Calculated properties

Calculations on the reaction Co(tmeda)Cl2* → CoCl2* + tmeda* on Co/Si-terminated CoSi(100) precovered with 14.1 Si per nm² (1.56 nm² cell, tmeda: tetramethylethylenediamine) with rev-vdW-DF2 (remark: this method missed its lab check on clean surfaces' barriers; the surface itself rearranges; an adsorbed state may be short-lived; a lower path, on which other bonds change too, may exist; only an estimate, as no saddle converged; further bonds break past the saddle) yield a transition-state energy relative to the adsorbed reactant of 0.85 eV.